Computed values

Q: What does r2SCAN+rVV10 give for Re_3/1T-PtSe2 (monolayer) (lowest heaped or upright form)?
A: The minimum intra-cluster Re-Re bond length is 2.27 Å, the nearest-neighbour distance to surface Se is 2.37 Å, the net atomic charge summed over the cluster, Bader method is 0.90 e, the net spin magnetization of the cluster by Hirshfeld partitioning is 0.7 Bohr magnetons and the adhesion energy relative to the free cluster frozen in its supported geometry (positive = bound) is 5.40 eV.